DFT results

r²SCAN gives neutral antisite copper on the indium sublattice (CuIn) in tetragonal Pd2CuIn (I4/mmm) (32-atom simulation cell, with respect to the elemental phases) an E_form of 1.2 eV.